HSE06 ΔSCF gives an N atom (bonded to 2 Si at 1.62 Å with an angle of 128°; 3.5 Å from the defect's centre; 3.7 Å into the amorphous Si3N4 from the interface) at an N vacancy (charge -1; 5.8 Å into the amorphous Si3N4 from the interface) in a stack of SiO2 on Si3N4 (remark: atoms' shifts narrowly missed their lab check; one small model of the interface) a N 1s BE shift vs. the same atom without the defect of -2.76 eV.

HSE06 ΔSCF on r2SCAN+rVV10 geometries predicts that an N atom (in C8H26N4Zr; bonded to H, 2 C and Zr; donating an H bond to O; one of 2 alike) of reacted Zr(NMe2)4 (turned into C8H26N4Zr (with H2 from the slab, on O)) on 4H-SiC(0001) surface with one OH bonded to each topmost Si atom (coverage = 1.02/nm2) (remark: not checked against measurements; an idealized termination; other products may be lower) has a nitrogen 1s binding energy minus that of nitrogen bonded to 2 carbon atoms and one zirconium atom in gaseous Zr(NMe2)4 of 1.05 eV.

RPBE ΔSCF on r2SCAN+rVV10 geometries gives an N atom (bonded to 3 C, and to Ru of the surface) of intact adsorbed NMe3 on clean RuAl(110) slab (coverage = 1.00/nm2) (remark: not checked against measurements) a core-level N 1s binding-energy shift (relative to N bonded to 3 C in gaseous NMe3, after adding the adsorbate-free surface's work function) of 0.03 eV.

HSE06 ΔSCF on r2SCAN+rVV10 geometries gives an N atom (in a molecule with no bond to the surface; bonded to C and N; accepting an H bond from O) of intact adsorbed 1,2,4-triazole on OH-terminated α-cristobalite SiO2(101) bearing 4.9 single Si–OH groups per square nanometer (coverage = 0.61/nm2) (remark: not checked against measurements) a core-level N 1s binding-energy shift (relative to N bonded to C and N in gaseous triazole) of 0.34 eV.

r2SCAN ΔSCF on r2SCAN+rVV10 geometries predicts that an N atom (bonded to 2 H and N, and to Al of the surface) of intact adsorbed N2H4 on amorphous Al2O3 with 7.2 OH per nm² (coverage 0.90 per nm²) (remark: not checked against measurements; one small patch, and a learned potential made the glass; the surface is metastable, as it has a lower form) has a ΔE_B(N 1s) relative to N coordinated by 2 H and one N in N2H4 gas of 1.11 eV, an initial-state N 1s CLS vs. N with 2 H and one N as nearest neighbors in N2H4 vapor of 2.38 eV and a final-state contribution to the N 1s core-level shift relative to N bonded to 2 H and N in gas-phase N2H4 of -1.27 eV.

PBEsol ΔSCF on r2SCAN+rVV10 geometries gives an N atom (bonded to 2 C and Si) of intact adsorbed SiMe2(NMe2)2 on clean C54-TiSi2(001) slab (coverage = 0.64/nm2) (remark: not checked against measurements; the thin slab distorts; the surface is metastable, as it has a lower form; the hole is probably overscreened in this small cell) a N 1s CLS (reference: N bonded to 2 C and Si in gaseous BDMADMS, adsorbate-free surface WF added) of -0.37 eV.

PBEsol ΔSCF on r2SCAN+rVV10 geometries gives an N atom (bonded to 2 C and Si, and to Al of the surface) of intact adsorbed SiMe3(NMe2) on clean AlN(10-10) slab (coverage = 1.08/nm2) (remark: not checked against measurements; at best metastable, as a reacted form is lower) a binding-energy offset of the N 1s XPS peak from that of N bonded to 2 C and one Si in gas-phase N-(trimethylsilyl)dimethylamine of 0.98 eV.

PBEsol ΔSCF on r2SCAN+rVV10 geometries gives an N atom (in C6H18HfN3; bonded to 2 C and Hf, and to Zn of the surface; one of 2 alike) of the adsorbed product of the step Hf(NMe2)4 → Hf(NMe2)3* + NMe2* on bare wurtzite ZnO(10-10) (coverage 0.75 per nm²) (remark: not checked against measurements; the product may have lower forms) a N 1s ΔBE (ref.: N bound to 2 C and 1 Hf in gaseous Hf[N(CH3)2]4) of 0.60 eV.

PBEsol ΔSCF on r2SCAN+rVV10 geometries gives an N atom (bonded to H and 2 C, and to Ru of the surface) of intact adsorbed HNMe2 on 0.25 ML O(hcp)/Ru(0001)-(2×2) (coverage = 0.99/nm2) (remark: not checked against measurements) a core-level N 1s binding-energy shift (relative to N bonded to H and 2 C in gaseous HNMe2, after adding the adsorbate-free surface's work function) of 0.14 eV.

r2SCAN ΔSCF gives the As_{N}-H_{i} complex in gallium(III) nitride (GaN) (charge +1, atom: N with 1 H at 1.03 Å and 3 Ga at 1.97 to 1.98 Å, 1.0 Å from the defect) (remark: such values missed their lab check) a N 1s binding energy shift with respect to the pristine bulk of 1.12 eV, an initial-state N 1s binding-energy shift with respect to the pristine crystal of 0.94 eV and a screening contribution to the N 1s binding-energy shift with respect to the pristine crystal of 0.18 eV.

PBEsol ΔSCF on r2SCAN+rVV10 geometries predicts that an N atom (bonded to H and 2 C) of intact adsorbed pyrrole on bare Si(100), with buckled dimers (p(2×2)) (coverage 0.85 per nm²) (remark: not checked against measurements) has a core-level N 1s binding-energy shift (relative to N bonded to H and 2 C in gaseous pyrrole) of -2.54 eV.

PBEsol ΔSCF on HSE06 geometries predicts that an N atom (bonded to 3 Si at 1.75 to 1.81 Å; 1.2 Å into the amorphous Si3N4 from the interface) in a stack of Si3N4/Si(111) (remark: atoms' shifts narrowly missed their lab check; one small model of the interface) has a core-level shift (CLS) of N 1s from its mean binding energy at interior sites of the amorphous Si3N4 of -0.33 eV, an initial-state (IS) term of the N 1s core-level shift (CLS) with the mean line inside the amorphous Si3N4 taken as zero of 0.22 eV and a total minus initial-state N 1s core-level shift (both relative to the mean line inside the amorphous Si3N4) of -0.55 eV.

r2SCAN ΔSCF on r2SCAN+rVV10 geometries predicts that an N atom (bonded to 2 C and Si, and to Zn of the surface) of intact adsorbed SiH3(NMe2) on bare amorphous InGaZnO4 substrate (coverage = 0.86/nm2) (remark: not checked against measurements; one small patch, and a learned potential made the glass; at best metastable, as a reacted form is lower) has a core-level N 1s binding-energy shift (relative to N bonded to 2 C and Si in gaseous SiH3(NMe2)) of 0.17 eV, an initial-state part of the N 1s shift (relative to N bonded to 2 C and Si in gaseous SiH3(NMe2)) of 1.92 eV and a final-state (screening) part of the N 1s shift (relative to N bonded to 2 C and Si in gaseous SiH3(NMe2)) of -1.75 eV.

PBEsol ΔSCF on r2SCAN+rVV10 geometries predicts that an N atom (in C4H12HfN2; bonded to 2 C and Hf) of the adsorbed product of the step O-H* + O-Hf(NMe2)3* → (O)2Hf(NMe2)2* + HNMe2 (earlier: Hf(NMe2)4 binds at O-H and loses NMe2 as HNMe2) on hydroxylated monoclinic HfO2(-111), with 2.3 terminal OH and 2.3 bridging OH per nm² (coverage 0.76 per nm²) (remark: not checked against measurements; the product may have lower forms) has a N 1s ΔBE (ref.: N bound to 2 C and 1 Hf in gaseous Hf[N(CH3)2]4) of -0.36 eV.

PBEsol ΔSCF on HSE06 geometries predicts that an N atom (bonded to 3 Si at 1.74 to 1.82 Å; 4.8 Å into the amorphous Si3N4 from the interface) in a stack of Si3N4-covered GaN(1-100) (remark: atoms' shifts narrowly missed their lab check; one small model of the interface; includes this model's interface dipole) has an E_B − ⟨E_B⟩ for N 1s (average taken inside the GaN) of -0.21 eV, an initial-state (IS) term of the N 1s core-level shift (CLS) with the mean line inside the GaN set to zero of -0.92 eV and a N 1s binding-energy shift due to final-state effects (reference: average line inside the GaN) of 0.71 eV.

PBEsol ΔSCF on HSE06 geometries gives an N atom (bonded to 3 Si at 1.71 to 1.80 Å; 0.0 Å from the defect's centre; 3.2 Å into the amorphous Si3N4 from the interface at the metal face (0001) of Al0.25Ga0.75N) at an N dangling bond (backed by two Si) (charge -1; 3.2 Å into the amorphous Si3N4 from the interface at the metal face (0001) of Al0.25Ga0.75N) in a stack of Si3N4/Al0.25Ga0.75N stack with interfaces on the polar Al0.25Ga0.75N faces (remark: atoms' shifts narrowly missed their lab check; one small model of the interface; the defect has rebonded away from its first site) a N 1s BE shift vs. the same atom without the defect of -0.92 eV, a N 1s initial-state shift referenced to the same atom without the defect of -0.60 eV and a contribution of final-state screening to the nitrogen 1s XPS shift compared with the same atom without the defect of -0.32 eV.